DFT-PBEsol predicts that a (110)-oriented CsCl-type RuSi surface in Pm-3m (8.2 Å thin film) has a surface energy of 1.94 J/m2.
PET-OMAD-S (machine-learned potential) gives a (11-20)-oriented ordered Sc₀.₅Al₀.₅N surface in R3m (9.8 Å thin film) a surface energy of 1.47 J/m2.
SevenNet-0 (machine-learned potential) predicts that a (110)-oriented MnRh surface in Pm-3m (6.3 Å thin film) has a surface energy of 1.63 J/m2.
rev-vdW-DF2 gives a (11-20)-oriented rhombohedral Al₄C₃ surface in R-3m (5.0 Å thin film) (remark: doubtful: it includes the strain energy of another functional's geometry) a surface energy of 2.18 J/m2.
DFT-PBEsol gives a (110)-oriented GaP surface (7.7 Å thin film) a surface energy of 0.87 J/m2. Measurements on the (110) surface of GaP (F-43m) find a surface energy of 1.9 J/m² (zinc-blende, (110) face).
revPBE predicts that a (111)-oriented CoCu₃ surface in Pm-3m (4.1 Å thin film) (remark: doubtful: it includes the strain energy of another functional's geometry) has a surface energy of 1.64 J/m2.
PET-OMat-S (machine-learned potential) gives a (001)-oriented AlBMo MAB phase surface (6.2 Å thin film) a surface energy of 2.65 J/m2.
DFT-PBE predicts that a (100)-oriented marcasite-type As₂Ru surface (8.1 Å thin film) (remark: doubtful: it includes the strain energy of another functional's geometry) has a surface energy of 1.96 J/m2.
PET-OMat-S (machine-learned potential) gives a (001)-oriented Ge₂Si₄Ta₃ surface in C2 (6.7 Å thin film) a surface energy of 1.64 J/m2.
PBEsol+D3(BJ) gives the (100) surface of SrCu2Sb2 in P4/nmm (9.0 Å film) (remark: doubtful: it includes the strain energy of another functional's geometry) a surface energy of 1.17 J/m2.
r2SCAN+D3(BJ)-ATM predicts that a (11-20)-oriented ordered In₀.₅Al₀.₅Sb₀.₅As₀.₅ surface in P3m1 (6.6 Å thin film) has a surface energy of 0.66 J/m2.
DFT (LDA) gives a (010)-oriented NiPtSi₂ surface in Pmc2₁ (17.6 Å thin film) (remark: doubtful: it includes the strain energy of another functional's geometry) a surface energy of 2.57 J/m2.